Compound  Case  Theory  Remark  Eigenvalue of A(²⁹Si) closest to zero [MHz]  Intermediate-magnitude principal value of the ²⁹Si hyperfine tensor [MHz]  Silicon-29 hyperfine interaction along the principal axis of strongest coupling [MHz]
3C-carborundum  vacancy–N defect pair (V(Si)–N(C)), 3C polytype, charge -1, spin 1, about C3v symmetry, nucleus: Si with 4 C at 1.88 to 1.89 Å, 4.66 Å from the atom with the most spin, mean of 6 alike  DFT-HSE06  the isotropic part lacks core polarization  -1.12  -1.20  -2.44
Si (elemental silicon)  vacancy–Te defect pair (V(Si)–Te(Si)), charge 0, spin 1, about C3v symmetry, nucleus: Si with 3 Si at 2.35 to 2.37 Å, with the most spin, mean of 3 alike  DFT-HSE06  the ground state is unsure; the isotropic part lacks core polarization  -184  -185  -240